cubic KTaO3, +1.6% isotropic strain within the (111) plane by r²SCAN -> strain energy per atom 7.297 meV per atom, half-trace of the in-plane stress tensor (compression negative) 5.922 GPa
O6 Pb2 Sn1 Zr1 [#25], +3.6% (010) biaxial strain, out-of-plane dimension fixed by PET-OMAD-S (machine-learned potential) -> strain energy per atom 29.14 meV per atom, half-trace of the in-plane stress tensor (compression negative) 8.174 GPa
Al1 As2 In1 [#156], ε = +3.6% along [0001], all other strain components zero by PET-OMAD-S (machine-learned potential) -> strain energy per atom 11.57 meV per atom, stress along the uniaxial loading direction (positive for tension) 3.952 GPa
thortveitite-type In2Si2O7, uniaxially strained by -2.4% along [100] by PET-OMat-S (machine-learned potential) -> strain energy per atom 4.148 meV per atom, stress along the uniaxial loading direction (positive for tension) -4.397 GPa
C1 Cr2 N1 Nb2 [#99], uniaxially strained by -1.5% along [100] by PET-OMAD-S (machine-learned potential) -> strain energy per atom 2.406 meV per atom, stress along the uniaxial loading direction (positive for tension) -4.583 GPa
Ba2 O6 Ti1 Zr1 [#123], -4.5% (001) biaxial strain, out-of-plane dimension fixed by PBE (remark: doubtful) -> strain energy per atom 79.28 meV per atom
Cu1 In1 P2 Se6 [#163], -0.75% isotropic strain within the (0001) plane by SevenNet-0+D3(BJ) (machine-learned potential) -> strain energy per atom 0.588 meV per atom, half-trace of the in-plane stress tensor (compression negative) -0.568 GPa
O2 Si1 [#20], -4.5% isotropic strain within the (100) plane by r²SCAN -> strain energy per atom 20.50 meV per atom, half-trace of the in-plane stress tensor (compression negative) -4.849 GPa
In4 S1 Se3 [#8], +3% (100) biaxial strain, out-of-plane dimension fixed by PBE+D3(BJ) (remark: doubtful) -> strain energy per atom 12.92 meV per atom
Ba1 Hf2 O6 Sr1 [#123], uniaxially strained by +1.2% along [110] by PET-OMat-S (machine-learned potential) -> strain energy per atom 1.036 meV per atom, stress along the uniaxial loading direction (positive for tension) 3.047 GPa
BN [Fmm2], +1.5% biaxial strain in the (010) plane by GFN1-xTB (tight binding) -> strain energy per atom 13.37 meV per atom, half-trace of the in-plane stress tensor (compression negative) 14.85 GPa
Cl2 Pb1 [#225], uniaxially strained by -1.5% along [110] by r²SCAN -> strain energy per atom 0.589 meV per atom, stress along the uniaxial loading direction (positive for tension) -0.405 GPa
ScSbGe2Te2 [P4mm], +1% biaxial strain in the (001) plane by PET-MAD-S 1.6 (machine-learned potential) -> strain energy per atom 0.967 meV per atom, half-trace of the in-plane stress tensor (compression negative) 0.620 GPa
HfMoCN [P3m1], -3% biaxial strain in the (0001) plane, other dimensions held by PET-OMat-S (machine-learned potential) -> strain energy per atom 47.31 meV per atom, half-trace of the in-plane stress tensor (compression negative) -23.76 GPa
hcp Ag [P63/mmc], +1.5% biaxial strain in the (11-20) plane by r²SCAN (remark: doubtful: the k-mesh, or the interpolation on it, may be too coarse) -> strain energy per atom 3.952 meV per atom, half-trace of the in-plane stress tensor (compression negative) 2.109 GPa
Ge7 Si1 [#215], -1.5% (001) biaxial strain, out-of-plane dimension fixed by Tersoff (force field) -> strain energy per atom 6.060 meV per atom, half-trace of the in-plane stress tensor (compression negative) -3.001 GPa